a-SiO$_{2}$ (4.1 OH/nm²), reaction C4H12NSi* + H2 → C4H13NSi + H* at a full inhibitor layer of bis(dimethylamino)dimethylsilane (bound by SiMe2(NMe2)2 + H* → SiC4H12N* + C2H7N; 2.1 per nm²), A = 1.45 nm² per cell
functional: r²SCAN+rVV10
remark: this method missed its lab check on layers' densities and losses; one patch of a glass that a learned potential made; the slab has a lower form
ΔE‡ (from the adsorbed state): 2.57 eV
saddle-point energy relative to the isolated reactants: 2.50 eV
reaction energy from the separated reactants to the adsorbed products: 1.02 eV
ΔE$_{rxn}$ (separated reactants → separated products): 1.69 eV
reaction energy for desorption of the gaseous product: 0.67 eV

Si(111) with one H on each top Si atom, etch step (*Si)GeBr3 + HF(g) → *SiH + GeBr3F(g) (HF breaking the last Ge-Si back bond), surface area of 1.15 nm² per cell
functional: r²SCAN+rVV10
remark: this method missed its lab check on barriers; a lower path may exist
ΔE‡ relative to the adsorbed state: 2.31 eV
ΔE$_{TS}$ (relative to the separated reactants): 2.04 eV
reverse barrier from the adsorbed products: 2.07 eV